DFT results

We ran BEEF-vdW on Ta$_{4}$V$_{4}$Ga$_{3}$Ge (space group P2/m) and found that its average DOS within approximately ±0.4 eV of the Fermi level is 0.742 states/eV per atom.

When substitutional Ti on the Zr site in Hf$_{3}$Zr$_{3}$FeBi$_{2}$ (space group P31m) (1-in-9 replacement) is calculated with optB88-vdW, the average DOS within approximately ±0.4 eV of the Fermi level is 0.868 states/eV per atom.

When a substitutional Zr impurity in alpha-Y (1-in-36 replacement) is calculated with HSE06, the average DOS within approximately ±0.4 eV of the Fermi level is 1.392 states/eV per atom.

When a neutral N vacancy in ZrTi3N (space group Pm-3m) (35-atom cell) is calculated with r²SCAN, the average DOS within approximately ±0.4 eV of the Fermi level is 0.909 states/eV per atom.

We ran PBEsol on a neutral Sr interstitial in Sr2AuZn3 (space group Fmmm) (36-atom cell) and found that its average DOS within approximately ±0.4 eV of the Fermi level is 0.620 states/eV per atom.

When Ti$_{4}$ZnGeC$_{2}$ (space group P-6m2) is calculated with PBEsol, the average DOS within approximately ±0.4 eV of the Fermi level is 0.521 states/eV per atom.

When a neutral C interstitial in V3Pd2 (space group I4/mmm) (25-atom cell) is calculated with LDA, the average DOS within approximately ±0.4 eV of the Fermi level is 0.889 states/eV per atom.

We ran r²SCAN on Hf substituting for Lu in LuPtAl (space group Pnma) (1 in 8) and found that its average DOS within approximately ±0.4 eV of the Fermi level is 0.460 states/eV per atom.